Computed values

Crystal  Symmetry  Case  Theory  Result
tetragonal Ag4TlTe3  P4/mmm  -  DFT (PBEsol)  E_form -0.07 eV per atom
cubic GaPt4Li8Sb3  P-43m  -  r2SCAN meta-GGA  photon-energy span of the hyperbolic band 0.00 eV; C*ab 51; L* 80; a* 10; colour coordinate b* 50; lowest of the three principal plasma energies 5.01 eV
hexagonal AuBa2Li  P63/mmc  -  r2SCAN meta-GGA  E_form -0.42 eV per atom
tetragonal Sn8Ga5KO16  I-4  -  HSE06 hybrid DFT  calculated energy band gap 3.19 eV
tetragonal CaB2C2  I4/mcm  -  HSE06 hybrid DFT  E_form -0.35 eV per atom
monoclinic NbTiYO6  P21/c  -  DFT-LDA  ε_inf 5.93; min ω_opt(Γ) 75 cm⁻¹; frequency of the highest optical mode at the Γ point (LO–TO splitting included) 862 cm⁻¹
HfZrPdN  Cmcm  -  r2SCAN meta-GGA  spin polarization of the current (negative for minority spin) 0.0 %; smallest principal value of the plasma frequency tensor 3.63 eV; largest principal value of the plasma frequency tensor 4.67 eV; product of bulk resistivity and electron mean free path 12.2 10⁻¹⁶ Ω m²; product of bulk resistivity and mean free path along the most favourable axis 10.5 10⁻¹⁶ Ω m²; product of bulk resistivity and mean free path along the least favourable axis 15.5 10⁻¹⁶ Ω m²
orthorhombic AlCs2BS4  Fddd  -  r2SCAN+rVV10  D_calc 3.21 g/cm³; energy relative to competing phases 48 meV atom⁻¹; atomisation energy per atom 4.24 eV per atom
tetragonal Al2Pd2Sr  I4/mmm  -  DFT (PBEsol)  volume per atom 19.7 Å³/atom
trigonal NiAs2O6  P-31m  -  r2SCAN+U  D_calc 5.76 g/cm³; energy relative to competing phases -59 meV atom⁻¹
rhombohedral FrCl3  R-3m  -  r2SCAN+rVV10  magnetic moment 0.00 μ_B/atom
rhombohedral ZrGe2O6  R3  no spin  r2SCAN+rVV10  volume per atom 11.2 Å³/atom